* HgP2 (No. 194): DFT-r2SCAN (remark: doubtful: it includes the strain energy of another functional's geometry) E_form 0.0 eV/atom
* WHfS4 (Cmm2): r²SCAN+D3(BJ) mass per unit volume 6.789 g cm⁻³, mean nearest-neighbour distance 2.441 angstrom, a 3.310 angstrom, lattice parameter b 12.43 angstrom, lattice parameter c 5.831 angstrom, average distance between Hf and its 6 nearest neighbours 2.522 angstrom
* GaNiPdSiSr (No. 28), 2 + 2 superlattice: DFT-r2SCAN volume per atom 18 A^3/atom
* Au2NiZn (No. 123): r²SCAN+SOC electronic density of states near the Fermi level (within about 0.4 eV) 0.380 states/eV per atom
* Pt3PdCoNiSi6 (Pm): HSE12s calculated energy gap 0.0 eV
* Nb4SSeTe4 (No. 8), 1 + 1 superlattice: DFT-PBEsol volume per atom 22 A^3/atom
* Ga4S2SeTe (No. 156), 1 + 1 superlattice: r²SCAN+D3(BJ) harmonic mean of the directional hole effective masses 0.271 m₀
* H2In2SSe (No. 6), 2 + 2 superlattice: DFT (LDA) (remark: doubtful: it relaxed to a cell whose proportions differ from the given one's by over 8%) harmonic mean of the directional hole effective masses 0.994 m₀
* Co2Si2Zr (No. 139): BEEF-vdW E_form -0.8 eV/atom
* MnCo2Al4 (P4/mmm): PET-OMat-S (machine-learned potential) (remark: not the ground state) C44 93.72 GPa, maximum phonon frequency at Γ (simulation cell) 400.0 1/cm, Poisson's ratio ν_H in the Hill approximation 0.261, longitudinal wave velocity of the polycrystalline aggregate 7.016 km/s, polycrystalline shear wave velocity 3.987 km/s, elastic Debye temperature θ_D 556.8 K
* Ag2GaInZn2 (No. 6): DFT-r2SCAN E_form 0.1 eV/atom
* GeSiTiZr (No. 47), 1 + 1 superlattice: DFT (LDA) volume per atom 16 A^3/atom